First-principles data

Within DD-RSH-CAM, K2O [Pnma] is found to have a calculated bandgap difference (lowest direct − fundamental, DD-RSH-CAM) of 0.00 eV.

Ir2FeSc [Fm-3m] was studied in DFT-r2SCAN, where its magnetic moment per atom equals 1.2 μB/atom.

YVI5 [C2/m] was studied in r2SCAN+U+rVV10, where its density ρ equals 4.83 g/cm3 and its energy relative to the most stable decomposition products equals 23 meV per atom.

Within r2SCAN+rVV10, ZnSi2Bi2 [P3] is found to have a formation energy per atom of 0.1 eV atom⁻¹.

Within r2SCAN+U, Co2IBr3 [C2] is found to have a modulus of rigidity (G) of 6 GPa and a modulus of elasticity of 14 GPa.

Fe6W2C [Cmmm] was studied in DFT-r2SCAN, where its formation energy per atom equals 0.1 eV atom⁻¹.

AcAuSn [F-43m] was studied in DFT-r2SCAN, where its formation energy per atom equals -0.9 eV atom⁻¹.

Within r2SCAN+U, Li2NiMn2AlO8 [C2/m] (elements: Al and Ni) is found to have a lowest Al–Ni antisite pair formation energy of 0.17 eV.

CaW4O12 [Im-3m] was studied in DFT-r2SCAN, where its density ρ equals 7.16 g/cm3, its cohesive energy (E_coh) equals 6.48 eV atom⁻¹ and its DOS at the Fermi level equals 0.16 per eV per atom.

α-MgLiP was studied in DFT-r2SCAN, where its formation energy per atom equals -0.9 eV atom⁻¹.

Within DFT-r2SCAN, RuBiSrO6 [P312] is found to have a bulk modulus B of 92 GPa.

Within DFT-r2SCAN, RuNa2SbO6 [R-3] is found to have a calculated band gap Eg of 1.1 eV.

Within DFT-r2SCAN, antiperovskite PbSc3B is found to have a density ρ of 5.75 g/cm3, a cohesive energy (E_coh) of 4.85 eV atom⁻¹ and a DOS at the Fermi level of 0.223 per eV per atom.

Within DFT-HSE06, IrGa2O6 [P321] is found to have a calculated min. direct gap of 1.74 eV.

Within DFT-r2SCAN, a L12 AlFe3(100) slab is found to have a surface energy σ of 2.4 J/m^2.

Within DFT-r2SCAN, Ru4TiZrCr2Ba6K2O24 [C2/m] is found to have a formation energy per atom of -2.4 eV atom⁻¹.